Calculated properties

With r2SCAN+rVV10, we obtain for CsYIr$_{4}$Ge$_{4}$ in P4/mmm a net spin moment of 0.00 μB per atom.

With r²SCAN, we obtain for Sc$_{4}$Hf$_{3}$O$_{12}$(0 1 $\bar{2}$) in P$\bar{1}$ a specific surface energy of 1.17 J/m2.

With r²SCAN, we obtain for Na$_{5}$IO$_{6}$ in C2/m a volume of 12.2 A^3/atom.

With r²SCAN, we obtain for LaCoGa in Pnma a volume of 20.1 A^3/atom.

Calculations on Ca$_{3}$Sc$_{2}$Ge$_{3}$O$_{12}$ garnet with HSE06 yield a calculated E$_{gap}$ of 5.50 eV.

Calculations on MgMnMo$_{2}$O$_{8}$ in C2/m with r2SCAN+U yield a maximum local magnetic moment of 4.19 μB, a magnetisation μ$_{0M}$ of 0.00 T and a lowest energy among non-FM spin configurations, referenced to FM of -3 meV per magnetic atom.

With r²SCAN, we obtain for Nb$_{5}$VC$_{3}$ in P31m a volume of 13.6 A^3/atom.

Calculations on Cu$_{21}$W$_{11}$Se$_{4}$S$_{40}$ in C2 with r²SCAN yield a modulus of elasticity in shear of 15 GPa and an elastic modulus of 36 GPa.